Computed values

## amorphous SiO2 with 4.1 OH per nm², band of the antisymmetric Si-O stretch of O bonded to two Si (the higher in wavenumber of 2 such; one mode per cell) at the reacting site after the step O-H* + O-Si(nPr)Cl2* → (O)2Si(nPr)Cl* + HCl (earlier: Si(nPr)Cl3 binds at O-H and loses Cl as HCl), 1.5 nm² cell
PBEsol results
remark: not checked against measurements; one small patch, and a learned potential made the glass; the product may have lower forms; rough, from few k-points
infrared band strength per cell, summed over the two in-plane axes: 48 km/mol

## otherwise H-terminated Si(001)-2×1, band of the Si-H stretch of SiH bonded to Ge and two Si (one mode per cell) at the reacting site after the step Ge2H6(g) → Ge2H5* + H* (at the two atoms of one dimer (bare Si and bare Ge)), supercell cross-section 2.4 nm²
PBEsol results
remark: not checked against measurements; the product may have lower forms; rough, from few k-points
infrared band strength per cell, summed over the two in-plane axes: 6.5 km/mol

## β-Si3N4(0001) surface terminated with 6.0 NH2 and 6.0 NH per nm², band of the rock of NH2 bonded to Si (mixed with the antisymmetric Si-N stretch of NH bonded to two Si; 3 modes per cell) at the reacting site before the step N-H* + Hf(OMe)4 → N-Hf(OMe)3* + MeOH, supercell cross-section 1.5 nm²
PBEsol results
remark: not checked against measurements; less sure, as it couples to atoms that were held; rough, from few k-points
infrared band strength per cell, summed over the two in-plane axes: 600 km/mol

## amorphous InGaZnO4 with 6.9 OH per nm², band of the symmetric N-C stretch of CH3 bonded to N (one mode per cell) at the reacting site before the step O-H* + O-SiMe2(NMe2)* → (O)2SiMe2* + HNMe2 (earlier: SiMe2(NMe2)2 binds at O-H and loses NMe2 as HNMe2), 1.2 nm² cell
PBEsol results
remark: not checked against measurements; one small patch, and a learned potential made the glass; rough, from few k-points
infrared band strength per cell, summed over the two in-plane axes: 64 km/mol